Calculated properties

At the LDA level, wurtzite Al0.67Sc0.33N with 16.7% Y on the cation sublattice ((0001)-oriented film at -1% biaxial strain, single Al24Sc16Y8N48 special quasirandom structure, monodomain) (remark: not checked against measurements) shows an elastic modulus C11 of 260 GPa, an elastic modulus C12 of 162 GPa, an elastic modulus C13 of 139 GPa, an elastic modulus C33 of 165 GPa and an elastic modulus C44 of 90 GPa.

According to ωB97X-D3(BJ), gaseous SiCl3(OSiMe3)⁺ (doublet, cation of: trichloro(trimethylsiloxy)silane) has a shortest center-to-ligand Si-Cl distance of 1.992 Å, a largest Si–Cl separation between centre and ligand of 2.021 Å, a centre-to-ligand Si–O distance of 1.650 Å, a smallest Cl-Si-Cl angle (at the central atom) of 110 degrees, a largest Cl-Si-Cl angle (at the central atom) of 113 degrees and a smallest Cl-Si-O angle (at the central atom) of 107 degrees.

According to PBEsol, interstitial fluorine at the commensurate Ru(0001)/Al3Sc(111) interface (areal solute density 1/0.87 nm⁻², commensurate 3:13 surface cells, θ = 16.1°, ε(Ru) = 2.7%, 2.7%) (remark: the same calculation in r2SCAN missed its lab check; an idealized interface, with no sites tried inside the Ru; the conductor would break within itself first) has a Rice-Wang ΔW_sep per solute, solute retained on the cleaved Ru surface (< 0 embrittling) of -0.38 eV.

According to r²SCAN+rVV10, polar orthorhombic (Pca21) HfO2 with Al on 6.25% of the cation sites, Ti on 3.12% of the cation sites and compensating vacancies on 1.56% of the O sites (stress-free, one quasi-random Hf29Al2TiO63 cell, uniform polarization reversal with oxygen crossing the cation planes, through Pbcm) has a saddle-point volume per cation site of 31.95 Å³ and a computed band-gap energy (at the transition state) of 3.51 eV.

According to HISS, an Os-on-Si substitution (OsSi) in β-trisilicon tetranitride (P6_3/m) (N↑ − N↓ equivalent to 0 μB at q = 0 and 1 μB at q = -1) (remark: such values missed their lab check) has a Franck–Condon energy E_FC in final charge state 0, from the ground-state geometry of initial charge state -1 of 0.88 eV, an electron–phonon coupling strength (Huang–Rhys factor) in charge state 0, from the geometry of charge state -1 of 20, an effective vibrational energy ħΩ of the charge 0 state along the 0/-1 configuration coordinate of 37 meV, a Franck–Condon energy E_FC in final charge state -1, from the ground-state geometry of initial charge state 0 of 0.87 eV, an electron–phonon coupling strength (Huang–Rhys factor) in charge state -1, from the geometry of charge state 0 of 20 and an effective vibrational energy ħΩ of the charge -1 state along the 0/-1 configuration coordinate of 36 meV.

According to r2SCAN, Al-terminated CsCl-type NiAl(111) with one adsorbed F atom per cell (128 Å² surface cell) has a mean length of the Al–F bonds joining the added atoms to the substrate of 1.66 Å.

At the RPBE//rev-vdW-DF2 level, the cyclo[C(CH2CH3)CH2CH2CH2CH2](a) → cyclo[C(CH2CH3)CH2CH2CH2CH](a) + H(a) step on a CoSi2(111) slab with Si termination (remark: not checked against measurements) shows a reaction energy E_rxn, non-interacting separate adsorbates of 0.13 eV.

At the PBEsol level, the band of the twist of NH2 bonded to two Ru (one mode per cell) at the reacting site after the step NH3 → NH2* + H* (NH3 dissociates at a bond to H) on clean Ru(0001) (lateral cell size 1.0 nm²) (remark: such values missed their lab check in r2SCAN+rVV10; the product may have lower forms) shows a harmonic frequency ω of 614 cm⁻¹.